hexagonal gallium nitride, Cd_Ga–Mn_Ga center, charge +1, spin 1, about Cs symmetry, nucleus: Mn with 4 N at 1.74 to 1.83 Å, part of the defect and with the most spin | DD-PBE0 on HSE06 geometries | spin density integrated over the atom's Voronoi cell 2.064 electrons
3C-silicon carbide, Mn_Si, M_tot = 2 μ_B at q = +1, M_tot = 3 μ_B at q = 0 | r²SCAN (remark: the carrier changes its orbital on the way; from an extrapolated curve; such barriers missed their lab check, and real ones can be far lower) | classical electron capture barrier at charge +1 from the configuration coordinate diagram 0.05 eV